Computed values

DFT-HSE06 predicts that a (21-30)-oriented surface of vanadium monosulfide (VS) [P63/mmc, #194] (top layer S, then 2 V, S and S, from the bulk band edges) has an electron affinity χ of 2.74 eV.
DFT-r2SCAN gives a (110)-oriented surface of Cu2 Ga2 S1 Se3 [C2, #5] (top layer S, then Ga, from the bulk band edges) an electron affinity χ of 4.55 eV.